DFT results

Compound & Space group & Theory & Result \\
\hline
NaPdF3 & P-1 & Boltzmann equation in r2SCAN & relative coherence contribution to the lattice thermal conductivity at 300 K (BTE, r2SCAN) 29.02 %; mean ratio of phonon line width to phonon frequency at 300 K (DFT-BTE, r2SCAN) 6.33 % \\
Zn2Ga2O5 & R3m & Boltzmann equation in r2SCAN & relative coherence contribution to the lattice thermal conductivity at 300 K (BTE, r2SCAN) 4.00 %; anisotropy factor κ_lat(max)/κ_lat(min) at T = 300 K from the BTE with the r2SCAN meta-GGA 1.18; lattice thermal conductivity along the least conductive direction at 300 K (r2SCAN) 9.20 W/mK; mean ratio of phonon line width to phonon frequency at 300 K (DFT-BTE, r2SCAN) 3.00 %; orientation-averaged phonon thermal conductivity at 300 K from r²SCAN Boltzmann transport calculations 10.26 W/mK \\
Cu2Al2TeS3 & C2 & Boltzmann equation in r2SCAN & relative coherence contribution to the lattice thermal conductivity at 300 K (BTE, r2SCAN) 2.06 %; anisotropy factor κ_lat(max)/κ_lat(min) at T = 300 K from the BTE with the r2SCAN meta-GGA 1.27; smallest principal value of the lattice thermal conductivity tensor at 300 K from the Boltzmann transport equation with r²SCAN 4.99 W/mK; mean ratio of phonon line width to phonon frequency at 300 K (DFT-BTE, r2SCAN) 3.19 %; orientation-averaged phonon thermal conductivity at 300 K from r²SCAN Boltzmann transport calculations 5.75 W/mK \\
LiAlSe2 & Pna21 & Boltzmann equation in r2SCAN & relative coherence contribution to the lattice thermal conductivity at 300 K (BTE, r2SCAN) 1.17 %; anisotropy factor κ_lat(max)/κ_lat(min) at T = 300 K from the BTE with the r2SCAN meta-GGA 1.14; smallest principal value of the lattice thermal conductivity tensor at 300 K from the Boltzmann transport equation with r²SCAN 8.59 W/mK; mean ratio of phonon line width to phonon frequency at 300 K (DFT-BTE, r2SCAN) 1.25 %; orientationally averaged κ_lat at 300 K from r2SCAN 9.06 W/mK \\